formula; system; theory; remark; transition level above valence band of amorphous Si3N4 (+1/0) [eV]; transition level below conduction band of amorphous Si3N4 (+1/0) [eV]; transition level above valence band of amorphous SiO2 (+1/0) [eV]; transition level below conduction band of amorphous SiO2 (+1/0) [eV]
B_i near the SiO2/Si3N4 interface; 1.1 Å into the amorphous Si3N4 from interface 2, bonded to 1 N + 2 O at charge +3, bonded to 1 N + 1 O + 1 Si at charge -1; HSE06; "one site in one model; a metastable level; includes a wider rearrangement of the stack; this method missed its lab check"; 2.87; 1.58; 5.20; 2.27